Calculated properties

Q: What does SevenNet-0 (machine-learned potential) give for GeCoSi (F-43m)?
A: The bulk modulus is 138 GPa.

Task: estimate the GFN1-xTB (tight binding) result for Pb2SeTe (P4/mmm) (+0.75% uniaxial strain along [110]).
Answer: volume 28.5 Å³/atom

Q: What does LDA give for Bi1 O2 Y2 (I4/mmm, no. 139) (+1.5% (001) biaxial strain) (remark: doubtful)?
A: The density of states within about 0.2 eV of the Fermi level is 0.124 states/eV per atom.

Q: What does r2SCAN+rVV10 give for Mo1 S2 Se2 Ta1 (P3m1, no. 156) (remark: doubtful: it includes the strain energy of another functional's geometry)?
A: The formation energy is -0.97 eV/atom.

Q: What does GGA-PBE give for K1 La1 O6 Ru2 (P4/mmm, no. 123) (-3% (100) biaxial strain) (remark: doubtful)?
A: The magnetic moment is 0.00 μB/atom.

Task: estimate the r2SCAN+rVV10 result for VTiGe2 (Cmmm) (remark: doubtful: it includes the strain energy of another functional's geometry).
Answer: formation energy -0.30 eV/atom

Q: What does PET-OMat-S (machine-learned potential) give for ordered Sn1.5Ge1.5N4 (Pm, no. 6) (remark: doubtful: the cell isn't fully relaxed)?
A: The volume is 14.6 Å³/atom.

Task: estimate the PET-MAD-S 1.6 (machine-learned potential) result for ordered InP0.5As0.5 (C2, no. 5).
Answer: volume 27.0 Å³/atom